LaPd3O4 in Pm-3n
functional: DFT (r2SCAN)
mean specific surface energy of the Wulff polyhedron: 1.15 J/m²
percentage of total facet area from the dominant form in the equilibrium morphology: 100 %
flatness of the crystal's equilibrium form: 1
elongation of the Wulff polyhedron: 1
Wulff shape sphericity Ψ: 0.95
formation energy at a particle size of 5 nm: -1.422 eV/atom

Hf2MnHg2 in I4/mmm, no. 139
functional: DFT (r2SCAN)
mean specific surface energy of the Wulff polyhedron: 1.05 J/m²
percentage of total facet area from the dominant form in the equilibrium morphology: 44 %
flatness of the crystal's equilibrium form: 2.04
elongation of the Wulff polyhedron: 1
Wulff shape sphericity Ψ: 0.86
formation energy at a particle size of 5 nm: 0.148 eV/atom

RbLi11TaSb3S16 in P-1, no. 2
functional: DFT (PBEsol)
mean specific surface energy of the Wulff polyhedron: 0.18 J/m²
percentage of total facet area from the dominant form in the equilibrium morphology: 60 %
flatness of the crystal's equilibrium form: 3.03
elongation of the Wulff polyhedron: 1.07
formation energy at a particle size of 5 nm: -0.874 eV/atom

SrSb(HTeO6)(OH)F in P21/c, no. 14
functional: DFT (r2SCAN)
mean specific surface energy of the Wulff polyhedron: 0.60 J/m²
percentage of total facet area from the dominant form in the equilibrium morphology: 33 %
flatness of the crystal's equilibrium form: 1.26
elongation of the Wulff polyhedron: 1.51
Wulff shape sphericity Ψ: 0.89
formation energy at a particle size of 5 nm: -1.656 eV/atom

TiS2 in C2/m, no. 12, face: (1 0 3)
functional: r2SCAN+rVV10
mean specific surface energy of the Wulff polyhedron: 0.28 J/m²
percentage of total facet area from the dominant form in the equilibrium morphology: 53 %
flatness of the crystal's equilibrium form: 2.76
elongation of the Wulff polyhedron: 1.51
formation energy at a particle size of 5 nm: -1.416 eV/atom
proportion of the equilibrium crystal habit covered by {103} faces: 53 %

CsGe2SiP3 in C2/m, no. 12
functional: r2SCAN+rVV10
mean specific surface energy of the Wulff polyhedron: 0.36 J/m²
percentage of total facet area from the dominant form in the equilibrium morphology: 33 %
flatness of the crystal's equilibrium form: 1.05
elongation of the Wulff polyhedron: 2.28
Wulff shape sphericity Ψ: 0.83
formation energy at a particle size of 5 nm: -0.213 eV/atom

Ba3Fe2O5Br2 in I213, no. 199
functional: r2SCAN+U+rVV10
mean specific surface energy of the Wulff polyhedron: 0.77 J/m²
percentage of total facet area from the dominant form in the equilibrium morphology: 58 %
flatness of the crystal's equilibrium form: 1
elongation of the Wulff polyhedron: 1
Wulff shape sphericity Ψ: 0.95
formation energy at a particle size of 5 nm: -2.324 eV/atom

NaZr7Si7Te7 in Fmmm, no. 69
functional: DFT (r2SCAN)
mean specific surface energy of the Wulff polyhedron: 0.27 J/m²
percentage of total facet area from the dominant form in the equilibrium morphology: 81 %
flatness of the crystal's equilibrium form: 8.3
elongation of the Wulff polyhedron: 1.05
Wulff shape sphericity Ψ: 0.49

Sc2ZrTe4 in P21/m, no. 11
functional: r2SCAN+rVV10
mean specific surface energy of the Wulff polyhedron: 0.62 J/m²
percentage of total facet area from the dominant form in the equilibrium morphology: 21 %
flatness of the crystal's equilibrium form: 1.4
elongation of the Wulff polyhedron: 1
Wulff shape sphericity Ψ: 0.92
formation energy at a particle size of 5 nm: -1.168 eV/atom

RbIrO3 in P63/mmc, no. 194
functional: DFT (r2SCAN)
mean specific surface energy of the Wulff polyhedron: 0.28 J/m²
percentage of total facet area from the dominant form in the equilibrium morphology: 77 %
flatness of the crystal's equilibrium form: 1
elongation of the Wulff polyhedron: 4.17
Wulff shape sphericity Ψ: 0.75
formation energy at a particle size of 5 nm: -1.114 eV/atom

TaTe2 in Pnma, no. 62
functional: r2SCAN+D4
mean specific surface energy of the Wulff polyhedron: 0.37 J/m²
percentage of total facet area from the dominant form in the equilibrium morphology: 45 %
flatness of the crystal's equilibrium form: 2.04
elongation of the Wulff polyhedron: 1.13
Wulff shape sphericity Ψ: 0.83
formation energy at a particle size of 5 nm: -0.319 eV/atom

Sr8Pd in Fm-3m, no. 225
functional: DFT (PBEsol)
mean specific surface energy of the Wulff polyhedron: 0.37 J/m²
flatness of the crystal's equilibrium form: 1
elongation of the Wulff polyhedron: 1
formation energy at a particle size of 5 nm: -0.012 eV/atom

CaCo7Si3 in P4/nmm, no. 129
functional: DFT (r2SCAN)
mean specific surface energy of the Wulff polyhedron: 0.89 J/m²
percentage of total facet area from the dominant form in the equilibrium morphology: 68 %
flatness of the crystal's equilibrium form: 3.96
elongation of the Wulff polyhedron: 1
Wulff shape sphericity Ψ: 0.66
formation energy at a particle size of 5 nm: -0.184 eV/atom

La3AsTe3 in P213
functional: DFT (PBEsol)
mean specific surface energy of the Wulff polyhedron: 0.71 J/m²
percentage of total facet area from the dominant form in the equilibrium morphology: 40 %
flatness of the crystal's equilibrium form: 1
elongation of the Wulff polyhedron: 1
Wulff shape sphericity Ψ: 0.98
formation energy at a particle size of 5 nm: -1.430 eV/atom

MgNb2CO2 in P-3m1, no. 164
functional: DFT (r2SCAN)
mean specific surface energy of the Wulff polyhedron: 1.36 J/m²
flatness of the crystal's equilibrium form: 1.07
elongation of the Wulff polyhedron: 1
Wulff shape sphericity Ψ: 0.88
formation energy at a particle size of 5 nm: -1.714 eV/atom

CsRbSc4Hf4N10 in P2/m, no. 10
functional: DFT (r2SCAN)
remark: with most of the surface rearranged
mean specific surface energy of the Wulff polyhedron: 0.56 J/m²
percentage of total facet area from the dominant form in the equilibrium morphology: 70 %
flatness of the crystal's equilibrium form: 4.48
elongation of the Wulff polyhedron: 1.2
Wulff shape sphericity Ψ: 0.59
formation energy at a particle size of 5 nm: -1.681 eV/atom